We ran r²SCAN+rVV10 on orthorhombic Mo2V2O11 [Imm2] and found that its lowest optical vibration at Γ is 58 cm⁻¹ and its highest vibration at Γ, with the longitudinal shift is 1059 cm⁻¹.